Au7Ca2 (space group Cmcm) by DFT (r2SCAN) → reflectance at a wavelength of 450 nm 51 %, reflectance at a wavelength of 550 nm 63 %, reflectance at a wavelength of 633 nm 69 %, reflectance at a wavelength of 650 nm 70 %
IrRh2 (space group I4/mmm) by DFT (r2SCAN) → g(EF) 1.05 per eV per atom